Task: estimate the MACE-MPA-0 (machine-learned potential) result for a Sc atom occupying an Al lattice site (Sc<sub>Al</sub>) (site 2 of 2) in Zn<sub>3</sub>Al<sub>2</sub>Sn<sub>3</sub>N<sub>8</sub> in P-4 (site fraction 1/4).
Answer: substitution energy -0.28 eV